First-principles data

[PBEsol] Mo4 Nb1 W1(100) surface in Cmm2, orthorhombic, d_slab = 4.7 Å: surface energy per unit area = 3.6 J/m²
[PBEsol] Au1 Ni2 Zn1(100) surface in I4̄m2, tetragonal, d_slab = 3.7 Å: surface energy per unit area = 1.7 J/m²
[SG4] Be1 Os1 Si1(110) surface in I4mm, tetragonal, d_slab = 10.5 Å: surface energy per unit area = 2.6 J/m²
[PBEsol] Au2Al in Pnma, (001) surface, 4.4 Å film: surface energy per unit area = 1.3 J/m²
[PET-OMAD-S (machine-learned potential)] Ba2 Ga1 Sr1(110) surface in P4/mmm, tetragonal, d_slab = 8.7 Å: surface energy per unit area = 0.3 J/m²
[PBEsol] GdPt2Ge2 in P4/nmm, (100) surface, 6.4 Å film: surface energy per unit area = 1.3 J/m²
[HSE06] As1 Sc1 Y1(001) surface in P4/nmm, tetragonal, d_slab = 15.5 Å (remark: doubtful: it includes the strain energy of another functional's geometry): surface energy per unit area = 1.0 J/m²
[optB88-vdW] H1 N1 Sr1(001) surface in Cmcm, orthorhombic, d_slab = 13.6 Å (remark: doubtful: it includes the strain energy of another functional's geometry): surface energy per unit area = 0.5 J/m²